With harmonic transition-state theory on RPBE//rev-vdW-DF2, we obtain for the fragmentation of surface-bound Ru(cyclo[CCHCHCHCHCH])(chd) into Ru(chd) and cyclo[CCHCHCHCHCH] adsorbates on ruthenium (10-11) (chd: 1,3-cyclohexadiene) a log10 of the rate constant of the forward reaction in s⁻¹ at 200 °C of 6.7, a log10 of the rate constant of the forward reaction in s⁻¹ at 300 °C of 7.9, a log10 of the rate constant of the forward reaction in s⁻¹ at 400 °C of 8.7 and a lg(k_rev/s⁻¹) at 300 °C, site-normalised, unit coverages of 7.4. Calculations on the reaction Ta(NH2)(Cp)* → Ta(Cp)* + NH2* on N-terminated ε-TaN(10-11) with harmonic transition-state theory on r2SCAN+rVV10//rev-vdW-DF2 (remark: the same calculation in rev-vdW-DF2 missed its lab check on barriers) yield a log10 of the rate constant of the forward reaction in s⁻¹ at 200 °C of 6.9, a log10 of the rate constant of the forward reaction in s⁻¹ at 300 °C of 8.0, a log10 of the rate constant of the forward reaction in s⁻¹ at 400 °C of 8.8 and a lg(k_rev/s⁻¹) at 300 °C, site-normalised, unit coverages of 4.4. With harmonic transition-state theory on optB88-vdW//rev-vdW-DF2, we obtain for splitting of chemisorbed CH3N into adsorbed CH2N and a hydrogen adatom on Al-terminated Al3Ti(110) (remark: the same calculation in rev-vdW-DF2 missed its lab check on barriers) a log10 of the rate constant of the forward reaction in s⁻¹ at 200 °C of 2.1, a log10 of the rate constant of the forward reaction in s⁻¹ at 300 °C of 4.0, a log10 of the rate constant of the forward reaction in s⁻¹ at 400 °C of 5.3 and a lg(k_rev/s⁻¹) at 300 °C, site-normalised, unit coverages of 8.2. With harmonic transition-state theory on rev-vdW-DF2, we obtain for the reaction Mo(NH)F2* → Mo(HF)NF* on Mo/N-terminated β-Mo2N(001) (remark: this method missed its lab check on barriers; no saddle, and the path may rise further) a log10 of the rate constant of the forward reaction in s⁻¹ at 200 °C of -4.6, a log10 of the rate constant of the forward reaction in s⁻¹ at 300 °C of -1.3 and a log10 of the rate constant of the forward reaction in s⁻¹ at 400 °C of 1.0. With harmonic transition-state theory on optB88-vdW//rev-vdW-DF2, we obtain for the elementary step CH3C(CH3)NC(CH3)NC(CH2)CH2* + * → CH3C(CH2)NC(CH3)NC(CH2)CH2* + H* on Cu(111) (remark: the same calculation in rev-vdW-DF2 missed its lab check on barriers) a log10 of the rate constant of the forward reaction in s⁻¹ at 200 °C of 5.9, a log10 of the rate constant of the forward reaction in s⁻¹ at 300 °C of 7.0, a log10 of the rate constant of the forward reaction in s⁻¹ at 400 °C of 7.8 and a lg(k_rev/s⁻¹) at 300 °C, site-normalised, unit coverages of 8.4. Calculations on the reaction SiHOC(CH3)(CHC(CH3)(O))* → acac* + SiH* on Ir(211) (acac: acetylacetonate) with harmonic transition-state theory on RPBE//rev-vdW-DF2 yield a log10 of the rate constant of the forward reaction in s⁻¹ at 200 °C of 8.1, a log10 of the rate constant of the forward reaction in s⁻¹ at 300 °C of 9.0, a log10 of the rate constant of the forward reaction in s⁻¹ at 400 °C of 9.6 and a lg(k_rev/s⁻¹) at 300 °C, site-normalised, unit coverages of 1.4. With harmonic transition-state theory on rev-vdW-DF2, we obtain for the MoO2Br2 + SiCl3 → MoO2Br + SiBrCl3 reaction with all species adsorbed on Si-terminated Mo3Si(110) (remark: this method missed its lab check on barriers) a log10(k_f/s⁻¹) at 200 °C, per site at unit coverages of -1.4, a log10(k_f/s⁻¹) at 300 °C, per site at unit coverages of 1.3 and a log10(k_f/s⁻¹) at 400 °C, per site at unit coverages of 3.2. Calculations on the reaction chain-C6* → CCCCC* + C* on Si-terminated CoSi2(111) (chain-C6: a chain of bare carbon atoms) with harmonic transition-state theory on r2SCAN+rVV10//rev-vdW-DF2 (remark: the same calculation in rev-vdW-DF2 missed its lab check on barriers; the surface itself rearranges) yield a log10 of the rate constant of the forward reaction in s⁻¹ at 200 °C of -1.1, a log10 of the rate constant of the forward reaction in s⁻¹ at 300 °C of 1.4 and a log10 of the rate constant of the forward reaction in s⁻¹ at 400 °C of 3.2. With harmonic transition-state theory on optB88-vdW//rev-vdW-DF2, we obtain for CHNH2* dissociation to NH2* and CH* on the mixed Ni/Si termination of NiSi(010) (b < a < c setting) (remark: the same calculation in rev-vdW-DF2 missed its lab check on barriers) a log10 of the rate constant of the forward reaction in s⁻¹ at 200 °C of 4.6, a log10 of the rate constant of the forward reaction in s⁻¹ at 300 °C of 6.2, a log10 of the rate constant of the forward reaction in s⁻¹ at 400 °C of 7.4 and a lg(k_rev/s⁻¹) at 300 °C, site-normalised, unit coverages of 0.3. With harmonic transition-state theory on rev-vdW-DF2, we obtain for AlH2I(a) → AlH2(a) + I(a) on the Al-terminated (001) face of θ-CuAl2 (remark: this method missed its lab check on barriers) a log10 of the rate constant of the forward reaction in s⁻¹ at 200 °C of 11.4, a log10 of the rate constant of the forward reaction in s⁻¹ at 300 °C of 11.6, a log10 of the rate constant of the forward reaction in s⁻¹ at 400 °C of 11.8, a lg(k_rev/s⁻¹) at 300 °C, site-normalised, unit coverages of 10.9 and a log10 of the reactive sticking probability at 300 °C of 0.0. Calculations on CH3C(C)(CH2)NH2* → CH3C(C)NH2* + CH2* on Co(0001) with harmonic transition-state theory on rev-vdW-DF2 (remark: this method missed its lab check on barriers) yield a log10 of the rate constant of the forward reaction in s⁻¹ at 200 °C of 9.3, a log10 of the rate constant of the forward reaction in s⁻¹ at 300 °C of 9.9, a log10 of the rate constant of the forward reaction in s⁻¹ at 400 °C of 10.4 and a lg(k_rev/s⁻¹) at 300 °C, site-normalised, unit coverages of 7.1. Calculations on cyclo[CCCHCHCHCH]* → cyclo[CCCCHCHCH]* + H* on Mo(321) with harmonic transition-state theory on RPBE//rev-vdW-DF2 yield a log10 of the rate constant of the forward reaction in s⁻¹ at 200 °C of 4.2, a log10 of the rate constant of the forward reaction in s⁻¹ at 300 °C of 5.7, a log10 of the rate constant of the forward reaction in s⁻¹ at 400 °C of 6.8 and a lg(k_rev/s⁻¹) at 300 °C, site-normalised, unit coverages of 4.4. Calculations on SiHCl* dissociation into SiH* and Cl* on the Si-terminated C49-TiSi2(021) surface (a < c < b) with harmonic transition-state theory on optB88-vdW//rev-vdW-DF2 (remark: the same calculation in rev-vdW-DF2 missed its lab check on barriers) yield a log10 of the rate constant of the forward reaction in s⁻¹ at 200 °C of 9.7, a log10 of the rate constant of the forward reaction in s⁻¹ at 300 °C of 10.2, a log10 of the rate constant of the forward reaction in s⁻¹ at 400 °C of 10.6 and a lg(k_rev/s⁻¹) at 300 °C, site-normalised, unit coverages of 5.6. With harmonic transition-state theory on rev-vdW-DF2, we obtain for the reaction SiHI2* → SiI2* + H* on Si-terminated ZrSi2(021) (axes c < a < b) (remark: this method missed its lab check on barriers) a log10 of the rate constant of the forward reaction in s⁻¹ at 200 °C of 8.4, a log10 of the rate constant of the forward reaction in s⁻¹ at 300 °C of 9.2, a log10 of the rate constant of the forward reaction in s⁻¹ at 400 °C of 9.7 and a lg(k_rev/s⁻¹) at 300 °C, site-normalised, unit coverages of 4.7. Calculations on the reaction Rh(C2H4)2(Cp)* → Rh(C2H4)(Cp)* + C2H4* on Rh(111) precovered with 1.9 (Cp) per nm² (1.57 nm² cell) with harmonic transition-state theory on rev-vdW-DF2 (remark: this method missed its lab check on clean surfaces' barriers; only an estimate, as no saddle converged; may be too fast, as any rise to the separated fragments isn't counted) yield a log10 of the rate constant of the forward reaction in s⁻¹ at 200 °C of 3.7, a log10 of the rate constant of the forward reaction in s⁻¹ at 300 °C of 5.7 and a log10 of the rate constant of the forward reaction in s⁻¹ at 400 °C of 7.1. Calculations on the reaction CH3CH(O)CH2NCH2* → CH3CH(O)CH2NCH* + H* on Ni-terminated δ-Ni2Si(100) (axes b < a < c) with harmonic transition-state theory on r2SCAN+rVV10//rev-vdW-DF2 (remark: the same calculation in rev-vdW-DF2 missed its lab check on barriers) yield a log10 of the rate constant of the forward reaction in s⁻¹ at 200 °C of 10.0, a log10 of the rate constant of the forward reaction in s⁻¹ at 300 °C of 10.4, a log10 of the rate constant of the forward reaction in s⁻¹ at 400 °C of 10.7 and a lg(k_rev/s⁻¹) at 300 °C, site-normalised, unit coverages of 9.7. With harmonic transition-state theory on r2SCAN+rVV10//rev-vdW-DF2, we obtain for *Al(C2H5)2 + *ScBr3 → *Al(C2H5)2Br + *ScBr2 on the mixed Al/Sc-terminated Al3Sc(111) surface (remark: the same calculation in rev-vdW-DF2 missed its lab check on barriers) a log10(k_f/s⁻¹) at 200 °C, per site at unit coverages of -1.6, a log10(k_f/s⁻¹) at 300 °C, per site at unit coverages of 0.9, a log10(k_f/s⁻¹) at 400 °C, per site at unit coverages of 2.6 and a lg(k_rev/s⁻¹) at 300 °C, site-normalised, unit coverages of 8.2. Calculations on the transfer of one hydrogen atom from adsorbed AlH(N(CH3)2) to the Al/Ir-terminated IrAl(110) surface (leaving adsorbed Al(N(CH3)2)) with harmonic transition-state theory on optB88-vdW//rev-vdW-DF2 (remark: the same calculation in rev-vdW-DF2 missed its lab check on barriers; a bond is so stretched that an adsorbate may be little more than its pieces) yield a log10 of the rate constant of the forward reaction in s⁻¹ at 200 °C of 11.9, a log10 of the rate constant of the forward reaction in s⁻¹ at 300 °C of 12.2 and a log10 of the rate constant of the forward reaction in s⁻¹ at 400 °C of 12.4. Calculations on the reaction Mo(Cp)* → Mo* + (Cp)* on Si-terminated tetragonal MoSi2(112) with harmonic transition-state theory on rev-vdW-DF2 (remark: this method missed its lab check on barriers; a much lower path may exist) yield a log10 of the rate constant of the forward reaction in s⁻¹ at 200 °C of -17.6, a log10 of the rate constant of the forward reaction in s⁻¹ at 300 °C of -12.2 and a log10 of the rate constant of the forward reaction in s⁻¹ at 400 °C of -8.4. Calculations on the CH3NCH* → CH2NCH* + H* step on ruthenium/silicon-terminated CsCl-type RuSi(110) with harmonic transition-state theory on r2SCAN+rVV10//rev-vdW-DF2 (remark: the same calculation in rev-vdW-DF2 missed its lab check on barriers) yield a log10 of the rate constant of the forward reaction in s⁻¹ at 200 °C of 0.6, a log10 of the rate constant of the forward reaction in s⁻¹ at 300 °C of 2.5, a log10 of the rate constant of the forward reaction in s⁻¹ at 400 °C of 3.9 and a lg(k_rev/s⁻¹) at 300 °C, site-normalised, unit coverages of 7.4. With harmonic transition-state theory on r2SCAN+rVV10//rev-vdW-DF2, we obtain for SiH2OCH3* dissociation to CH3O* + SiH2* on TaSi2(10-12)-Si (remark: the same calculation in rev-vdW-DF2 missed its lab check on barriers; the surface itself rearranges) a log10 of the rate constant of the forward reaction in s⁻¹ at 200 °C of 11.1, a log10 of the rate constant of the forward reaction in s⁻¹ at 300 °C of 11.4 and a log10 of the rate constant of the forward reaction in s⁻¹ at 400 °C of 11.7. Calculations on C2H5* → CH3* + CH2* on Si-terminated PtSi(011) (b < a < c) with harmonic transition-state theory on optB88-vdW//rev-vdW-DF2 (remark: the same calculation in rev-vdW-DF2 missed its lab check on barriers) yield a log10 of the rate constant of the forward reaction in s⁻¹ at 200 °C of -14.3, a log10 of the rate constant of the forward reaction in s⁻¹ at 300 °C of -9.6, a log10 of the rate constant of the forward reaction in s⁻¹ at 400 °C of -6.2 and a lg(k_rev/s⁻¹) at 300 °C, site-normalised, unit coverages of -7.0. Calculations on the reaction AlH(Cp)* → AlH* + (Cp)* on Al-terminated Al3Ta(110) with harmonic transition-state theory on rev-vdW-DF2 (remark: this method missed its lab check on barriers; the saddle has no imaginary mode on a rigid slab) yield a log10 of the rate constant of the forward reaction in s⁻¹ at 200 °C of 5.2, a log10 of the rate constant of the forward reaction in s⁻¹ at 300 °C of 6.6, a log10 of the rate constant of the forward reaction in s⁻¹ at 400 °C of 7.5 and a lg(k_rev/s⁻¹) at 300 °C, site-normalised, unit coverages of 11.0. Calculations on HI* → H* + I* on the Si-terminated (011) facet of RhSi (MnP structure type, axes b < a < c) with harmonic transition-state theory on rev-vdW-DF2 (remark: this method missed its lab check on barriers; the saddle is mainly another motion than the bond's breaking) yield a log10 of the rate constant of the forward reaction in s⁻¹ at 200 °C of 11.0, a log10 of the rate constant of the forward reaction in s⁻¹ at 300 °C of 11.4, a log10 of the rate constant of the forward reaction in s⁻¹ at 400 °C of 11.6, a lg(k_rev/s⁻¹) at 300 °C, site-normalised, unit coverages of 1.3 and a log10 of the reactive sticking probability at 300 °C of -0.1. With harmonic transition-state theory on RPBE//rev-vdW-DF2, we obtain for the loss of the CH3CH(CH2)CH3 ligand from adsorbed Al(CH3CH(CH2)CH3)(Cp) to form surface-bound Al(Cp) and CH3CH(CH2)CH3 species on Al/Rh-terminated RhAl(110) a log10 of the rate constant of the forward reaction in s⁻¹ at 200 °C of 5.0, a log10 of the rate constant of the forward reaction in s⁻¹ at 300 °C of 6.6, a log10 of the rate constant of the forward reaction in s⁻¹ at 400 °C of 7.7 and a lg(k_rev/s⁻¹) at 300 °C, site-normalised, unit coverages of 2.2. Calculations on the surface reaction Al(CH3)ClF* → Al(CH3)Cl* + F* on the Al-terminated γ-TiAl(110) surface with harmonic transition-state theory on r2SCAN+rVV10//rev-vdW-DF2 (remark: the same calculation in rev-vdW-DF2 missed its lab check on barriers; the slab's lower magnetic state isn't used) yield a log10 of the rate constant of the forward reaction in s⁻¹ at 200 °C of 6.0, a log10 of the rate constant of the forward reaction in s⁻¹ at 300 °C of 7.2, a log10 of the rate constant of the forward reaction in s⁻¹ at 400 °C of 8.1, a lg(k_rev/s⁻¹) at 300 °C, site-normalised, unit coverages of 10.9 and a log10 of the reactive sticking probability at 300 °C of 0.0. With harmonic transition-state theory on rev-vdW-DF2, we obtain for W(CH3)_ads → W_ads + CH3_ads on tungsten (110) (remark: this method missed its lab check on barriers) a log10 of the rate constant of the forward reaction in s⁻¹ at 200 °C of 8.1, a log10 of the rate constant of the forward reaction in s⁻¹ at 300 °C of 8.6, a log10 of the rate constant of the forward reaction in s⁻¹ at 400 °C of 9.0 and a lg(k_rev/s⁻¹) at 300 °C, site-normalised, unit coverages of 7.0. With harmonic transition-state theory on optB88-vdW//rev-vdW-DF2, we obtain for the reaction TiNCl* + H* → TiN* + HCl* on N/Ti-terminated TiN(100) (remark: the same calculation in rev-vdW-DF2 missed its lab check on barriers; freeing the products takes more than this barrier; a lower minimum lies just before the saddle; only an estimate, as no saddle converged; a reactant or product has no intact minimum) a log10(k_f/s⁻¹) at 200 °C, per site at unit coverages of -9.4, a log10(k_f/s⁻¹) at 300 °C, per site at unit coverages of -5.3 and a log10(k_f/s⁻¹) at 400 °C, per site at unit coverages of -2.4. With harmonic transition-state theory on r2SCAN+rVV10//rev-vdW-DF2, we obtain for the surface reaction HfHCl_ads → HfCl_ads + H_ads on HfN(100), Hf/N termination (remark: the same calculation in rev-vdW-DF2 missed its lab check on barriers) a log10 of the rate constant of the forward reaction in s⁻¹ at 200 °C of -0.4, a log10 of the rate constant of the forward reaction in s⁻¹ at 300 °C of 2.0 and a log10 of the rate constant of the forward reaction in s⁻¹ at 400 °C of 3.7. With harmonic transition-state theory on RPBE//rev-vdW-DF2, we obtain for the reaction Al(EtCp)(CH3)2* → Al(CH3)2* + (EtCp)* on Al-terminated RuAl(100) a log10 of the rate constant of the forward reaction in s⁻¹ at 200 °C of 7.5, a log10 of the rate constant of the forward reaction in s⁻¹ at 300 °C of 8.3, a log10 of the rate constant of the forward reaction in s⁻¹ at 400 °C of 8.9, a lg(k_rev/s⁻¹) at 300 °C, site-normalised, unit coverages of 6.7 and a log10 of the reactive sticking probability at 300 °C of -9.6. Calculations on splitting of chemisorbed CH2NH2 into adsorbed CH2NH and a hydrogen adatom on Si-terminated NbSi2(10-12) with harmonic transition-state theory on rev-vdW-DF2 (remark: this method missed its lab check on barriers) yield a log10 of the rate constant of the forward reaction in s⁻¹ at 200 °C of 2.1, a log10 of the rate constant of the forward reaction in s⁻¹ at 300 °C of 4.0, a log10 of the rate constant of the forward reaction in s⁻¹ at 400 °C of 5.3 and a lg(k_rev/s⁻¹) at 300 °C, site-normalised, unit coverages of 2.2. With harmonic transition-state theory on rev-vdW-DF2, we obtain for the reaction NiO(dmap)* → NiO* + dmap* on Ni(111) (dmap: 1-dimethylamino-2-propoxide) (remark: this method missed its lab check on barriers; the saddle has no imaginary mode on a rigid slab; DFT didn't follow the whole path) a log10 of the rate constant of the forward reaction in s⁻¹ at 200 °C of 0.3, a log10 of the rate constant of the forward reaction in s⁻¹ at 300 °C of 2.4, a log10 of the rate constant of the forward reaction in s⁻¹ at 400 °C of 3.9 and a lg(k_rev/s⁻¹) at 300 °C, site-normalised, unit coverages of 8.2.